short-circuited W(110)/Pca2_1-Hf0.5Zr0.5O2(001)/W(110) heterostructure, 8 cation planes thick, ordered alloy, bcc W strained to fit the film, abrupt single-domain model, polarization counted from cubic fluorite, with 1/6 O added for each outermost cation at its top interface, polarized away from the top interface by LDA on r²SCAN+rVV10 geometries (remark: not checked against measurements) → internal electric field along the film normal (positive along the polarization) 2.4 MV/cm
tetragonal BaTiO3(001) thin film (space group P4mm) with platinum (001) top and bottom electrodes shorted together, 17 cation planes thick, ending in BaO, fcc Pt strained to fit the film, abrupt single-domain model by PBEsol in Quantum ESPRESSO on r²SCAN+rVV10 geometries (remark: not checked against measurements) → internal electric field along the film normal (positive along the polarization) 1.3 MV/cm